First-principles data

crystal & symmetry & theory & result \\
\hline
La2YAs3 & I4/mmm & r²SCAN+rVV10 & mean Bader effective charge QB of La 1.66 e; mean Bader effective charge QB of Y 1.85 e; mean Bader effective charge QB of As -1.72 e \\
V2CTe2 & R-3m & r²SCAN+rVV10 & mean Bader effective charge QB of V 1.32 e; mean Bader effective charge QB of C -1.79 e; mean Bader effective charge QB of Te -0.43 e \\
Ba₂Ga₃Te₆O₁₆F₅ & No. 127 & r²SCAN & mean Bader effective charge QB of Ba 1.71 e; mean Bader effective charge QB of Ga 2.11 e; mean Bader effective charge QB of Te 2.41 e; mean Bader effective charge QB of O -1.26 e; mean Bader effective charge QB of F -0.81 e \\
proustite (silver orthothioarsenite) & - & r²SCAN & mean Bader effective charge QB of Ag 0.41 e; mean Bader effective charge QB of As 0.81 e; mean Bader effective charge QB of S -0.68 e \\
Rb2KAlH6 & Fm-3m & r²SCAN & mean Bader effective charge QB of Rb 0.81 e; mean Bader effective charge QB of K 0.77 e; mean Bader effective charge QB of Al 2.35 e; mean Bader effective charge QB of H -0.79 e \\
CsTlThBr6 & P-31c & r²SCAN+rVV10 & mean Bader effective charge QB of Cs 0.87 e; mean Bader effective charge QB of Tl 0.74 e; mean Bader effective charge QB of Th 2.45 e; mean Bader effective charge QB of Br -0.68 e \\
Ba₃H₅I & No. 63 & r²SCAN & mean Bader effective charge QB of Ba 1.44 e; mean Bader effective charge QB of H -0.71 e; mean Bader effective charge QB of I -0.77 e \\
Rb₃Ge₂Br₇ & No. 14 & r²SCAN+rVV10 & mean Bader effective charge QB of Rb 0.85 e; mean Bader effective charge QB of Ge 0.98 e; mean Bader effective charge QB of Br -0.64 e \\